DFT results

The (110) facet of NbFeCoSi [F-43m, cubic] (4.1 Å thick) was studied in PBEsol, where its specific surface energy equals 2.15 J/m².

The (100) facet of LiCuO [I4/mmm, tetragonal] (8.5 Å thick) was studied in PBE, where its specific surface energy equals 2.23 J/m².